Simulation summary

MoTa14W (space group P4/mmm), neutral V_{Ta} (site 1 of 5), calculated in a cell of 32 atoms; PBEsol; electronic density of states near the Fermi level (within about 0.4 eV): 1.143 states/eV per atom
GaRh4Sc2Zn (space group P4/mmm), neutral Rh_{Sc} (site 1 of 2), calculated in a cell of 32 atoms; r2SCAN; electronic density of states near the Fermi level (within about 0.4 eV): 0.384 states/eV per atom